{"formula": "Ba2Pd6ZnSn", "sg": "C2/m", "xc": "r²SCAN", "formation enthalpy [eV atom⁻¹]": -0.58}
{"formula": "yttrium carbonate fluoride", "sg": "P6̄2m", "xc": "r2SCAN + spin-orbit coupling", "r2SCAN band gap with spin-orbit coupling [eV]": 5.30}
{"formula": "Sn₂Mg₂K₃Cs", "sg": "Pm", "xc": "HSE", "calculated direct gap Eg^dir [eV]": 0.76, "calculated band-gap energy (incl. SOC) [eV]": 0.47, "calculated lowest direct bandgap including spin-orbit interaction [eV]": 0.71}
{"formula": "BiScBa", "sg": "I4/mmm", "xc": "r2SCAN+rVV10", "remark": "metallic, and in good metals electrons carry most of the heat", "bulk-to-shear modulus ratio": 1.91, "speed of longitudinal sound waves [km/s]": 3.19, "transverse sound velocity [km/s]": 1.77, "average sound velocity [km/s]": 1.98, "θ_Debye [K]": 181, "minimum lattice thermal conductivity [W m-1 K-1]": 0.36}